The point defect F_O (site 7 of 8) in ordered Hf0.5Ti0.5GeO4 [Pm] (site fraction 1/32) was studied in DFT-PBEsol, where its energy of substitution equals 0.03 eV.
Within DFT-PBEsol, the point defect Pt_Au (site 3 of 3) in Ba2AgAu4Sb3 [C222] (site fraction 1/12) is found to have an energy of substitution of -0.46 eV.
Li substituting for Zn (next to 1 Ge and 4 Zn) in Sr2Zn5Ge3 [Cmm2] (1 in 15) was studied in DFT-r2SCAN, where its energy of substitution equals 0.36 eV.
Within DFT-r2SCAN, the point defect Pb_Ti in Ti2ZnN [P63/mmc] (site fraction 1/16) is found to have an energy of substitution of 3.37 eV.
The point defect Ta_Al in chalcopyrite CuAlTe2 (site fraction 1/8) was studied in DFT-HSE06 (remark: doubtful: it includes the strain energy of another functional's geometry), where its energy of substitution equals 2.52 eV.
Within DFT (LDA), the point defect Br_O (6-fold site) in BaZrO3 [I4/mcm] (site fraction 1/24) (remark: doubtful: it includes the strain energy of another functional's geometry) is found to have an energy of substitution of 5.65 eV.
The point defect O_F (3-fold site) in KCd2F5 [Immm] (site fraction 1/20) was studied in DFT-r2SCAN, where its energy of substitution equals 3.82 eV.
Within r2SCAN+SOC, the point defect Tl_Ga in Ti2GaC MAX phase [P63/mmc] (site fraction 1/8) is found to have an energy of substitution of 0.73 eV.
Within DFT-PBEsol, the point defect P_Sb in famatinite Cu3SbS4 [I-42m] (site fraction 1/4) is found to have an energy of substitution of -0.19 eV.
O substituting for C in AlNbCN [P3m1] (1 in 9) was studied in DFT-PBEsol, where its energy of substitution equals -4.45 eV.
Within AM05, Bi substituting for Ge in La3GeS2 [P-3m1] (1 in 4) is found to have an energy of substitution of -0.17 eV.
The point defect Ti_Sc in Heusler ScPd2Sn (site fraction 1/8) was studied in DFT (LDA) (remark: doubtful: it includes the strain energy of another functional's geometry), where its energy of substitution equals 1.12 eV.
The point defect Mg_Ca in CaTeO4 [P2/c] (site fraction 1/8) was studied in PET-OMAD-S+D3(BJ) (machine-learned potential), where its energy of substitution equals 1.47 eV.
Within DFT-PBEsol, the point defect S_Te (site 2 of 2) in ordered BaSe0.25Te0.75 [Pmmm] (site fraction 1/12) is found to have an energy of substitution of -0.59 eV.
Within MACE-MPA-0 (machine-learned potential), Se substituting for Bi (14-fold site) in Sr8Bi4OF2 [I4/mmm] (1 in 8) is found to have an energy of substitution of -0.98 eV.
Within DFT-PBEsol, the point defect Sn_Tl in Fr2AgTlI6 [Fm-3m] (site fraction 1/4) (remark: doubtful) is found to have an energy of substitution of -0.92 eV.
The point defect S_Cl in Ba3SiCl2 [Immm] (site fraction 1/10) was studied in DFT-HSE06 (remark: doubtful: it includes the strain energy of another functional's geometry), where its energy of substitution equals 0.26 eV.
Within rVV10, the point defect Cl_Se (3-fold site) in As2SSe2 [C2/m] (site fraction 1/12) is found to have an energy of substitution of -0.61 eV.
Within DFT-HSE06, the point defect B_N (3-fold site) in W2N3 [P63/mmc] (site fraction 1/24) (remark: doubtful: it includes the strain energy of another functional's geometry) is found to have an energy of substitution of -5.36 eV.
Within MACE-MPA-0 (machine-learned potential), Ta substituting for Ti in TiAl7 [C2/m] (1 in 9) is found to have an energy of substitution of 0.19 eV.
Within TM, the point defect W_Mo (next to 2 Mo and 6 Ta) in Ta5Mo3 [Pmm2] (site fraction 1/12) (remark: doubtful: it includes the strain energy of another functional's geometry) is found to have an energy of substitution of 0.17 eV.
Te substituting for I (next to 2 In, 3 Rb and 1 Tl) in Rb2TlInI4 [P2/m] (1 in 16) was studied in DFT-r2SCAN, where its energy of substitution equals 1.83 eV.
Within MS1, the point defect Sn_In (next to 1 As and 3 Sb) in ordered In0.75Al0.25As0.5Sb0.5 [R3m] (site fraction 1/12) (remark: doubtful: it includes the strain energy of another functional's geometry) is found to have an energy of substitution of 0.68 eV.
Within DFT-r2SCAN, the point defect Fe_Pb in beta-PbO2 [P42/mnm] (site fraction 1/8) is found to have an energy of substitution of -0.03 eV.
The point defect Zr_Ti in TiRhCuSn [F-43m] (site fraction 1/8) was studied in DFT (LDA) (remark: doubtful: it includes the strain energy of another functional's geometry), where its energy of substitution equals -0.27 eV.
Within DFT-PBEsol, La substituting for Ti (6-fold site) in TiO [P-62m] (1 in 18) is found to have an energy of substitution of 2.58 eV.
The point defect C_N (next to 3 Ta and 3 Ti) in Ti3TaAl2N2 [P3m1] (site fraction 1/8) was studied in r2SCAN+D3(BJ) (remark: doubtful), where its energy of substitution equals 1.19 eV.
The point defect N_C in Sc2C [P-3m1] (site fraction 1/9) was studied in PET-OMat-S (machine-learned potential), where its energy of substitution equals -2.53 eV.
The point defect Ti_Si in 1T-SiTe2 [P-3m1] (site fraction 1/9) was studied in rev-vdW-DF2, where its energy of substitution equals -1.75 eV.
Within PET-OMat-S (machine-learned potential), the point defect Zn_Co (next to 9 Co and 3 Ir) in IrCo5 [P-62m] (site fraction 1/30) is found to have an energy of substitution of 0.11 eV.
Ir substituting for Ti in Ti3Al [P63/mmc] (1 in 18) was studied in DFT-r2SCAN, where its energy of substitution equals -0.97 eV.
The point defect Te_Se in Ag2HgSiS2Se2 [C2] (site fraction 1/8) was studied in DFT-HSE06 (remark: doubtful: it includes the strain energy of another functional's geometry), where its energy of substitution equals 0.45 eV.